First-principles data

Formula  Space group  Case  Functional  Result
InNaO  P4/mmm  ε_biax = -1.2% in the (001) plane  GGA-PBEsol  average DOS within approximately ±0.2 eV of the Fermi level 0.220 states/eV per atom; Fermi velocity averaged over the Fermi surface 5.665 10⁵ m/s; strain energy 1.631 meV/atom; average in-plane stress (tensile positive) -1.244 GPa
LaRu3SiSb  P-6m2  -  PET-OMAD-S (machine-learned potential)  ΔH_f -0.41 eV/atom
CrN  P-6m2  +1.12% shear strain between [1-100] and [11-20]  GGA-PBE  mean NN distance 2.015 Å; shortest N–X distance (X in the first shell) 2.015 Å; maximum first-shell bond length around nitrogen 2.025 Å
ScIn₂Al₃N₆  P31m  -  HSE  theoretical smallest direct gap 3.485 eV